DFT results

compound; symmetry; functional; shear modulus (Hill average) [GPa]; Young's modulus (Hill average) [GPa]; elastic constant C11 [GPa]; elastic constant C12 [GPa]; elastic constant C13 [GPa]; elastic constant C33 [GPa]
Lu₂TeS; R3m; PET-MAD-S 1.6 (machine-learned potential); 51.31; 127.7; 136.1; 41.98; 62.47; 150.2